- ScInSe2 in R-3m, (0001) surface: DFT-r2SCAN E_vac − E_VBM 4.5 eV
- AgMg2InS4 in Cmmm, (201) surface: DFT-r2SCAN E_vac − E_VBM 5.0 eV
- Al4CuSb3Te2(001) surface in I-4m2: DFT-r2SCAN E_vac − E_VBM 5.4 eV
- CoGa2S4 (cobalt thiogallate) in I-4, (100) surface plane: DFT-r2SCAN E_vac − E_VBM 6.4 eV
- Cr3FeTb4O12(013) surface in P2/m: r²SCAN+rVV10 (remark: 4f levels left out) E_vac − E_VBM 3.6 eV
- CsRbZrTe3 in Pbcm, (100) surface: DFT-r2SCAN E_vac − E_VBM 3.4 eV
- Zn3Si2O7(103) surface in P21: DFT-r2SCAN E_vac − E_VBM 7.3 eV
- WBSe3 in P-3m1, (0001) surface: r²SCAN+rVV10 E_vac − E_VBM 5.1 eV